DFT results

formula  space group  case  method  E_ad of S using RPBE [eV]
CoNiSn3  Pnma  (100) surface  RPBE  -0.90
PtGa(112̄0) surface  P6₃/mmc, no. 194  slab: large  RPBE  -0.55